Simulation summary

Within r²SCAN+rVV10, the reaction O-HfCl3* + NH3 → O-HfCl2(NH2)* + HCl (co-reactant's ligand exchange; following O-H* + HfCl4 → O-HfCl3* + HCl; the grafted Hf is bonded to one O and one OH of the surface) on OH-terminated α-cristobalite SiO2(101), 4.9 single SiOH/nm² (surface cell area 1.63 nm²) (remark: the saddle may be that of another motion) is found to have a H-Cl distance at the transition state (a bond that the reaction forms) of 1.29 Å, a Hf-N distance at the transition state (a bond that the reaction forms) of 2.05 Å, a N-H distance at the transition state (a bond that the reaction breaks) of 2.99 Å, a Hf-Cl distance at the transition state (a bond that the reaction breaks) of 4.37 Å and a lower bound on the transition state's imaginary frequency of 81 cm-1.
The reaction O-MoCl4* + H2O → O-MoCl3(OH)* + HCl (co-reactant's ligand exchange; following O-H* + MoCl5 → O-MoCl4* + HCl; the grafted Mo is bonded to two O of the surface) on hydroxylated monoclinic-phase HfO2 (-111), OH site density 2.3 per nm² terminal plus 2.3 per nm² bridging (surface cell area 1.31 nm²) was studied in r²SCAN+rVV10, where its H-Cl distance at the transition state (a bond that the reaction forms) equals 1.85 Å, its Mo-O distance at the transition state (a bond that the reaction forms) equals 2.12 Å, its O-H distance at the transition state (a bond that the reaction breaks) equals 1.04 Å, its Mo-Cl distance at the transition state (a bond that the reaction breaks) equals 3.18 Å and its lower bound on the transition state's imaginary frequency equals 102 cm-1.
The reaction O-H* + MoCl5 → O-MoCl4* + HCl on Cu2O(100) with 5.6 bridging OH per nm² (a model of copper's native oxide) (1.43 nm² cell) was studied in r²SCAN+rVV10, where its H-Cl distance at the transition state (a bond that the reaction forms) equals 1.38 Å, its Mo-O distance at the transition state (a bond that the reaction forms) equals 1.98 Å, its O-H distance at the transition state (a bond that the reaction breaks) equals 1.51 Å, its Mo-Cl distance at the transition state (a bond that the reaction breaks) equals 2.78 Å, its lower bound on the transition state's imaginary frequency equals 298 cm-1 and its zero-point correction to the transition-state energy (relative to the separated reactants) equals -0.14 eV.
Within r²SCAN+rVV10, the reaction O-H* + ZnCl2 → O-ZnCl* + HCl (first ligand exchange) on hydroxylated rutile SnO2(110), with 4.7 terminal OH and 4.7 bridging OH per nm² (1.29 nm² cell) (remark: sensitive to the slab's thickness) is found to have a H-Cl distance at the transition state (a bond that the reaction forms) of 1.38 Å, a Zn-O distance at the transition state (a bond that the reaction forms) of 2.03 Å, a O-H distance at the transition state (a bond that the reaction breaks) of 1.53 Å, a Zn-Cl distance at the transition state (a bond that the reaction breaks) of 2.49 Å and a lower bound on the transition state's imaginary frequency of 186 cm-1.
Within r²SCAN+rVV10, the reaction Si-H* + HfCl4 → Si-HfCl3* + HCl (ligand exchange on a hydrogen-ended surface) on 4H-SiC(0001), with one H on each top Si atom (surface cell area 0.98 nm²) (remark: on the hexagonally stacked one of this polytype's two terraces) is found to have a H-Cl distance at the transition state (a bond that the reaction forms) of 1.35 Å, a Hf-Si distance at the transition state (a bond that the reaction forms) of 3.11 Å, a Si-H distance at the transition state (a bond that the reaction breaks) of 2.33 Å, a Hf-Cl distance at the transition state (a bond that the reaction breaks) of 3.06 Å and a lower bound on the transition state's imaginary frequency of 78 cm-1.
The reaction O-H* + HfCl4 → O-HfCl3* + HCl (first ligand exchange) on hydroxylated anatase TiO2(001) with 4.7 terminal OH/nm² (surface cell area 1.28 nm²) was studied in r²SCAN+rVV10, where its H-Cl distance at the transition state (a bond that the reaction forms) equals 1.57 Å, its Hf-O distance at the transition state (a bond that the reaction forms) equals 2.09 Å, its O-H distance at the transition state (a bond that the reaction breaks) equals 1.19 Å, its Hf-Cl distance at the transition state (a bond that the reaction breaks) equals 3.28 Å and its lower bound on the transition state's imaginary frequency equals 137 cm-1.
The reaction O-H* + MoO2Cl2 → O-MoO2Cl* + HCl (first ligand exchange) on Ge(100)-(2×1):OH,H with one OH and one H per dimer and the OH groups aligned along one side of the row (surface cell area 1.28 nm²) was studied in r²SCAN+rVV10, where its H-Cl distance at the transition state (a bond that the reaction forms) equals 1.42 Å, its Mo-O distance at the transition state (a bond that the reaction forms) equals 1.97 Å, its O-H distance at the transition state (a bond that the reaction breaks) equals 1.38 Å, its Mo-Cl distance at the transition state (a bond that the reaction breaks) equals 2.86 Å and its lower bound on the transition state's imaginary frequency equals 304 cm-1.
Within r²SCAN+rVV10, the reaction O-H* + HfCl4 → O-HfCl3* + HCl (first ligand exchange) on GaN(0001), with OH on three in four of the top Ga atoms and H2O on the rest (surface cell area 1.05 nm²) (remark: other bonds change too; the polar slab has an unscreened field) is found to have a H-Cl distance at the transition state (a bond that the reaction forms) of 1.47 Å, a Hf-O distance at the transition state (a bond that the reaction forms) of 2.12 Å, a O-H distance at the transition state (a bond that the reaction breaks) of 1.33 Å, a Hf-Cl distance at the transition state (a bond that the reaction breaks) of 3.41 Å and a lower bound on the transition state's imaginary frequency of 256 cm-1.
The reaction O-H* + ZrCl4 → O-ZrCl3* + HCl (first ligand exchange) on hydroxylated wurtzite ZnO(10-10), with 3.0 terminal OH, 3.0 bridging OH and 3.0 H2O per nm² (surface cell area 1.34 nm²) was studied in r²SCAN+rVV10 (remark: other bonds change too; the saddle may be that of another motion), where its H-Cl distance at the transition state (a bond that the reaction forms) equals 1.31 Å, its Zr-O distance at the transition state (a bond that the reaction forms) equals 1.94 Å, its O-H distance at the transition state (a bond that the reaction breaks) equals 1.93 Å, its Zr-Cl distance at the transition state (a bond that the reaction breaks) equals 3.04 Å and its lower bound on the transition state's imaginary frequency equals 675 cm-1.
Within r²SCAN+rVV10, the reaction O-H* + MoO2Cl2 → O-MoO2Cl* + HCl (first ligand exchange) on GaAs(110), with one OH on each top Ga and one H on each top As (1.35 nm² cell) is found to have a H-Cl distance at the transition state (a bond that the reaction forms) of 1.49 Å, a Mo-O distance at the transition state (a bond that the reaction forms) of 1.95 Å, a O-H distance at the transition state (a bond that the reaction breaks) of 1.28 Å, a Mo-Cl distance at the transition state (a bond that the reaction breaks) of 3.33 Å and a lower bound on the transition state's imaginary frequency of 401 cm-1.
The reaction Si-H* + SiH2Cl2 → Si-SiH2Cl* + HCl (ligand exchange on a hydrogen-ended surface) on (2×1)-reconstructed Si0.5Ge0.5(100) surface with each dimer atom capped by a single hydrogen atom (surface cell area 1.22 nm²) was studied in r²SCAN+rVV10 (remark: one random arrangement of the alloy), where its H-Cl distance at the transition state (a bond that the reaction forms) equals 1.88 Å, its Si-Si distance at the transition state (a bond that the reaction forms) equals 2.68 Å, its Si-H distance at the transition state (a bond that the reaction breaks) equals 1.71 Å, its Si-Cl distance at the transition state (a bond that the reaction breaks) equals 2.71 Å and its lower bound on the transition state's imaginary frequency equals 484 cm-1.
Within r²SCAN+rVV10, the reaction O-H* + TiCl4 → O-TiCl3* + HCl (first ligand exchange) on hydroxylated monoclinic ZrO2(-111), with 4.5 bridging OH per nm² (1.33 nm² cell) is found to have a H-Cl distance at the transition state (a bond that the reaction forms) of 1.80 Å, a Ti-O distance at the transition state (a bond that the reaction forms) of 1.83 Å, a O-H distance at the transition state (a bond that the reaction breaks) of 1.06 Å, a Ti-Cl distance at the transition state (a bond that the reaction breaks) of 3.25 Å and a lower bound on the transition state's imaginary frequency of 97 cm-1.
Within r²SCAN+rVV10, the reaction Si-H* + Si2Cl6 → Si-Si(SiCl3)Cl2* + HCl (ligand exchange on a hydrogen-ended surface; SiCl3 = trichlorosilyl) on H-passivated Si(111) with a single H on every outermost Si atom (1.15 nm² surface cell) is found to have a H-Cl distance at the transition state (a bond that the reaction forms) of 1.74 Å, a Si-Si distance at the transition state (a bond that the reaction forms) of 2.84 Å, a Si-H distance at the transition state (a bond that the reaction breaks) of 1.81 Å, a Si-Cl distance at the transition state (a bond that the reaction breaks) of 2.72 Å and a lower bound on the transition state's imaginary frequency of 783 cm-1.